Calculated properties

cubic yttrium oxide [Ia-3], Y-site Na, lattice site of multiplicity 8 and Wyckoff letter a, bonded to 6 O, bond lengths averaging 2.28 Å | DD-RSH-CAM (remark: this charge state isn't settled) | nearest-neighbor Na-O distance (charge state +1) 2.22 Å | Na dopant offset from the lattice site at q = +1 0.55 Å | nearest-neighbor Na-O distance (charge state -1) 2.36 Å | Na dopant offset from the lattice site at q = -1 0.17 Å | nearest-neighbor Na-O distance (charge state -2) 2.47 Å | Na dopant offset from the lattice site at q = -2 0.02 Å
OH-covered bixbyite In2O3(111), bridging OH site density 3.4 per nm², reaction OH* + EtSH → SEt* + H2O (surface group's replacement), lateral cell area of 1.78 nm² | RPBE//r²SCAN+rVV10 (remark: not checked against measurements) | adsorption energy before reaction (negative if bound) 0.14 eV | ΔE_rxn from the separated reactants to the separated products -0.29 eV | ΔE_rxn from the separated reactants to the adsorbed products, prior to desorption -0.66 eV | E_des (product) 0.37 eV
W(110) with 3.5 O per nm² on its terrace, etch step *WO2 + *O → WO3(g) (the W is an adatom, and takes O from the terrace), 1.13 nm² cell | transition-state theory on RPBE//r²SCAN+rVV10 (remark: not checked against measurements; the products lie above the transition state) | log10 of the rate constant for crossing the barrier (in s⁻¹) at 25 °C 0.8 | log10 of the rate constant for crossing the barrier (in s⁻¹) at 250 °C 6.2 | log10 of the rate constant for crossing the barrier (in s⁻¹) at 600 °C 9.0
amorphous InGaZnO4 of low density (4.75 g/cm³), Ga atom (bonded to 4 O; 3.30 Å from the defect) at an O vacancy holding one H (charge +1; as H on metal; the missing O was bonded to 2 Ga and 1 Zn; nearest metals Zn at 2.0 Å, Ga at 2.5 Å, Ga at 3.3 Å, In at 3.6 Å and In at 3.7 Å) | HSE06 on r²SCAN geometries (remark: such values missed their lab check; a learned potential made the glass; includes a lasting rearrangement of the glass) | C_Q(⁷¹Ga) 18.8 MHz
Ga-doped rutile TiO2 with 2 Ga replacing Ti and 1 O vacancy per 8 formula units, lowest-energy configuration found, (110) film epitaxially strained to MoO2, space group P1, ideal rutile axes with a ≤ b, single domain at 0 K and constant strain | PBEsol (remark: the same calculation in r2SCAN+rVV10 missed its lab check; for one orientation of the dopants; the cell is polar, so this may be a frozen ferroelectric's response; undoped rutile TiO2 comes out much too soft) | min. principal dielectric constant (static) 31.2 | principal static dielectric constant ε2 (ε1 ≤ ε2 ≤ ε3) 36.3 | largest principal static dielectric constant 72.0
amorphous HfO2 surface at a coverage of 6.7 OH per nm², surface O atom (bonded to Hf, and to Hf of the adsorbate; level with the adsorbate-free surface's top heavy atom) beside the adsorbed product of the step O-H* + Hf(NMe2)4 → O-Hf(NMe2)3* + HNMe2, adsorbed at a surface density of 0.84 × 10¹⁴ per cm² | PBEsol ΔSCF on r²SCAN+rVV10 geometries (remark: its lab check passed, but had no case like this; one small patch, and a learned potential made the glass; the product may have lower forms) | binding energy Eb of the oxygen 1s level with respect to the vacuum level of the surface without adsorbates (calibrated to one measured line) 534.61 eV | O 1s binding energy shift relative to the substrate peak 0.10 eV
diamond cubic Si [Fd-3m], Ga on Si's site next to N on Si's site, in its lowest form at each charge | HSE06 (remark: it may have changed its form) | change in defect formation energy at -2% biaxial strain in the (001) plane, most favorable orientation, charge state 0 -352 meV
gaseous InH2(PH3), name: dihydrido(phosphine)indium | ωB97M-V//ωB97X-D3(BJ) | In 5p weight in the excess-electron MO of the relaxed anion 49 % | In 5s weight in the excess-electron MO of the relaxed anion 28 % | H 1s weight in the excess-electron MO of the relaxed anion 19 % | root-mean-square orbital radius r_rms of the excess electron (relaxed anion) 2.1 Å
α-cristobalite SiO2(101) surface with 4.9 single silanols/nm², etch step (*O)3SiF + HF(g) + iPrOH(g) → (*O)2SiF2 + *OH + CH3(CH(CH3)(OH))(g) (HF breaking the Si-O back bond, with iPrOH as the proton's relay), 1.63 nm² slab model | r²SCAN+rVV10 (remark: this method missed its lab check on barriers; a higher saddle may lie on the way; a lower path may exist) | Ea (from the adsorbed state) 1.39 eV | barrier height relative to the separated reactants -0.12 eV | activation energy of the reverse reaction starting from the adsorbed products 0.60 eV
Ga-doped rutile TiO2 with 2 Ga replacing Ti and 1 O vacancy per 8 formula units, most stable configuration found, (001)-oriented film, +2% in-plane biaxial strain, P1 symmetry | r²SCAN+rVV10 (remark: not checked against measurements) | strain energy relative to the unstrained cell 23.1 meV per formula unit | avg. in-plane stress (tensile +, compressive −) 5.6 GPa
H interstitial in amorphous In-Zn-O (In:Zn = 2:1), charge state -1, H forms a hydroxyl on an O with two Zn neighbours (1.98, 2.15 Å) and one In (2.30 Å), nearest other O 2.18 Å from H | r2SCAN (remark: a learned potential made the glass; this method's wavenumbers just missed their lab check) | harmonic O–H bond-stretching wavenumber 3687 1/cm | O–H bond length 0.968 Å | net charge on H by Bader partitioning 0.56 e
Mg + Ag system (two neutral atoms in free space), lowest-energy state found, zero impact parameter, as a function of c.m. collision energy | scalar-relativistic ωB97M-V (remark: not checked against measurements) | minimum internuclear distance at a collision energy of 1000 eV 0.514 Å | minimum internuclear distance at a collision energy of 3000 eV 0.3438 Å
the reaction Al(CH3)2(Cp)* → Al(CH3)(Cp)* + CH3* on Al/Sc-terminated Al3Sc(111) | harmonic transition-state theory on optB88-vdW//rev-vdW-DF2 (remark: the same calculation in rev-vdW-DF2 missed its lab check on barriers) | log₁₀ of the forward rate constant kf (s⁻¹) at 200 °C 7.5 | log₁₀ of the forward rate constant kf (s⁻¹) at 300 °C 8.3 | log₁₀ of the forward rate constant kf (s⁻¹) at 400 °C 8.9 | 300 °C reverse rate constant per site at unit coverages, log10(k/s⁻¹) 8.2 | reactive sticking coefficient at 300 °C (log10) 0.0
amorphous mixed oxide of indium, gallium and zinc in the atomic proportions 1:1:4, O atom (bonded to 1 In, 1 Ga and 1 Zn; 2.44 Å from the defect) at interstitial H (charge -1; as a hydroxyl; nearest metals Zn at 2.4 Å, Zn at 2.4 Å, Ga at 3.1 Å, In at 3.4 Å and Ga at 3.4 Å) | r2SCAN (remark: such values missed their lab check; a learned potential made the glass; metals trap two of the electrons, and in HSE06 such forms are almost never as stable as charge +1) | ¹⁷O quadrupolar coupling constant C_Q 4.62 MHz | EFG asymmetry parameter η 0.17
gas-phase reaction GaCl2(hfac) → GaCl2 + hfac, hfac: hexafluoroacetylacetonato | ωB97M(2)//PBE0-D3(BJ) (remark: not checked against measurements) | DH_298 (bond dissociation enthalpy) 436.2 kJ/mol
TiAlN2 [I41/amd], Si diffusion via vacancies, atomically ordered alloy, impurity substituting for nitrogen and paired with a vacant nitrogen site | RPBE on r²SCAN geometries (remark: the same calculation in r2SCAN missed its lab check) | activation energy of diffusion at a fixed vacancy concentration 2.36 eV